DFT results

Task: estimate the PET-OMAD-S (machine-learned potential) result for Ga4NbVP2O16 (I-4).
Answer: bulk modulus 15 GPa

Q: What does hybrid DFT (HSE06) give for Ni2CuAl4 (C2/m)?
A: The bulk modulus is 133 GPa.

Q: What does DFT-PBEsol give for TiWCu (P4/nmm)?
A: The bulk modulus is 198 GPa.

Q: What does DFT (r2SCAN) give for YGa2 (P6/mmm)?
A: The bulk modulus is 82 GPa.

Task: estimate the GFN1-xTB (tight binding) result for Al3GaP3Sb (Amm2).
Answer: bulk modulus 70 GPa

Q: What does DFT (r2SCAN) give for Co5Ga4Ge (P4/mmm) (remark: doubtful)?
A: The bulk modulus is 183 GPa.

Q: What does PET-MAD-S 1.6 (machine-learned potential) give for Au7In3 (P-3c1)?
A: The bulk modulus is 88 GPa.

Q: What does DFT-PBEsol give for FeRhS4 (P21/c)?
A: The bulk modulus is 170 GPa.